DFT results

Calculations on the second transition state in the aqueous cleavage of the Si-Si bond of SiH(OH)-Si on an edge of a ten-atom cage cut from silicon and capped with H, as on a (100) face (a cluster model of silicon) by NH2O⁻ (3 further explicit waters, etchant at 1 mol/L, associative path; at this point: Si-Si breaks) with B3LYP-D4/C-PCM yield a Si-Si bond distance (bond to the leaving group) of 3.558 Å and an imaginary frequency magnitude of 44 cm^-1.

With r²SCAN, we obtain for interstitial P in Ni3Si in Pm-3m (another low site, P next to 8 Ni and 2 Si, host Ni displaced off the lattice sites, 1.01 Å from the nearest ideal Ni site) a P vibrational energy ħω (lowest of three modes, frozen host lattice) of 38 meV, a second-lowest of the three local vibrational mode energies of P (host atoms fixed) of 46 meV and a highest vibrational mode energy ħω of P (host atoms fixed) of 60 meV.

Calculations on N_O in amorphous Ga-Zn oxide (Ga:Zn = 1:1) (O site originally coordinated by two Ga (1.86, 1.87 Å) and one Zn (1.93 Å), Fermi level at the CBM, referenced to ½N2 and ½O2) with DD-PBE0 (remark: a learned potential made the glass; not checked against measurements, and a related check on crystals missed; a single hole may be bound too weakly; one site in one model) yield a formation energy of the defect in the 0 charge state of 4.60 eV.

With B3LYP-D4/C-PCM with no outer waters, we obtain for [CuBr2]− in water (linear structure, 2S + 1 = 1) a length of the Cu–Br bond of 2.298 Å.